DFT results

monoclinic hafnium oxide [P2₁/c], pair made of Lu substituting for Hf and interstitial Cu (Lu_Hf–Cuᵢ), q = -1, S = 1/2, approximately C1 symmetry by DFT-HSE06 (remark: this charge is never the stable one) → net spin on all the Cu atoms 0.26 electrons, net spin on all the Hf atoms 0.38 electrons, net spin on all the Lu atoms 0.00 electrons, net spin on all the O atoms 0.36 electrons
wurtzite zinc oxide [P6₃mc], pair made of Cu substituting for Zn and Ga substituting for Zn (Cu_Zn–Ga_Zn), q = +1, S = 1/2, approximately C1 symmetry by DFT-HSE06 → net spin on all the Cu atoms 0.79 electrons, net spin on all the Ga atoms 0.00 electrons, net spin on all the O atoms 0.20 electrons, net spin on all the Zn atoms 0.01 electrons